Computed values

At the ωB97X-D3(BJ) level, the gas-phase proton-transfer ligand exchange between AlH(CH3)2 and (CH3)2NNH2 forming AlH(CH3N(CH3)NH)(CH3) + CH4 shows a S(TS) − S(separated reactants) at 298 K and 1 bar on the singlet spin surface of -187.0 J/(mol K) and a ZPVE term in the enthalpy barrier for the singlet channel with respect to infinitely separated reactants of -3.2 kJ mol⁻¹.